First-principles data

At the r2SCAN with HSE06 band edges level, silver substituting for beryllium in wurtzite BeO in P63mc (remark: less sure for a partly filled d or f shell; an unsure finite-size correction; the host's gap may be too narrow; this method missed its lab check) shows a transition level (-3/-1) above Ev of 9.08 eV and a transition level (-3/-1) below Ec of 0.48 eV. At the r²SCAN level, Br trapped at a vacancy of W in WN in Pm-3m (Br next to 3 W and 7 N, host N displaced off the lattice sites) (remark: rough, from a coarse k-mesh) shows a V_rel of 10.4 Å3. At the ωB97M-V/SMD//B3LYP-D4 with no outer waters and a literature proton hydration energy level, the aqueous half-reaction [As(C2O4)(OH)4]⁻ + 2 e⁻ ⇌ [AsO2(C2O4)]³⁻ + 2 H2O (ligand, in any protonation state: oxalate) (remark: this method missed its lab check; the method's mean absolute error on like measurements is 0.49 V) shows a standard reduction potential E° versus the standard hydrogen electrode of -0.36 V. At the ωB97X-D3(BJ) level, the product complex for the gas-phase ligand-exchange reaction SiHBr3 + AlH3 → SiH2Br2 + AlH2Br (2S+1 = 1) shows a S_rel (298 K, 1 bar, separated reactants as zero) of -130.3 J/(mol K), a r_Br–Al (extra reactant–reactant bond) of 2.63 angstrom, a Mayer bond order for the additional inter-reactant Br-Al bond of 0.38 and a net Hirshfeld charge on the first reactant moiety of 0.04 e. At the ωB97M-V//ωB97X-D3(BJ) level, the gas-phase dissociation Co(CO)(NO)(NMe3) → Co(CO)(NMe3) + NO (remark: not checked against measurements; spin-contaminated) shows a dissociation energy at 0 K of 1.62 eV. At the ωB97M-V/SMD//B3LYP-D4 level, Si–O bond cleavage in the low-k organosilicate cluster model Si(CH3)(OH)2–OSi(OH)3 by OH⁻ with N(CH3)4⁺ in aqueous solution (1 M pre-complexed etchant, +3 explicit H2O, associative route) (remark: this method missed its lab check) shows an effective activation Gibbs energy at 25 °C (maximum rise above the lowest preceding minimum, reactants included) of 64.9 kJ mol⁻¹ and a decadic logarithm of the Eyring–Polanyi rate per bond in s⁻¹ at 25 °C with the pre-formed etchant complex at 1 mol dm⁻³ of 1.4. At the HSE level, ruthenium substituting for germanium in rutile GeO2 in P42/mnm (charge +1, spin 3/2, about D2h symmetry, nucleus: O with 2 Ge at 1.90 to 1.95 Å and 1 Ru at 1.91 Å, 1.91 Å from the atom with the most spin, mean of 4 alike) shows a local p-channel spin population (PAW-sphere projection) of 0.103 electrons. According to r²SCAN, an O atom (bonded to 1 In and 3 Zn; 3.98 Å from the defect) at an O vacancy holding one H (charge +1; as H on metal; the missing O was bonded to 2 In and 1 Zn; nearest metals Zn at 2.0 Å, In at 2.1 Å, In at 2.5 Å, Zn at 2.8 Å and Zn at 3.2 Å) in a-InZnO (In:Zn = 1:5) (remark: not checked against measurements; a learned potential made the glass; without the cell's charged background, about 0.2 eV higher per unit of positive charge; with the core hole its sign may differ) has an initial-state contribution to the O 1s binding energy shift from the average over O atoms in the defect-free film of 0.36 eV and a change in the atom's initial-state O 1s binding energy on introducing the defect of 0.07 eV.